First-principles data

Crystal  Space group  Case  Method  Remark  Result  measured
rhombohedral Bi  R-3m  (11-20) surface, 13.7 Å film  PBE+D3(BJ)  doubtful: it includes the strain energy of another functional's geometry  E_surf 0.6 J/m^2  Bi (phase not stated): mean surface energy = 0.55 J/m² (523 K, approximate value)
MgZnO₂  P3m1  (11-20) facet, thickness t = 6.5 Å  DFT (r2SCAN)  -  E_surf 1.3 J/m^2  -
Ti₈V₂C₃N₃  P3m1  -  PET-OMAD-S (machine-learned potential)  -  E_f -1.1 eV atom⁻¹  -
cesium triiodide (CsI₃)  Pnma  (010) facet, thickness t = 10.2 Å  hybrid DFT (HSE06)  -  ionization potential (IP) 6.2 eV  -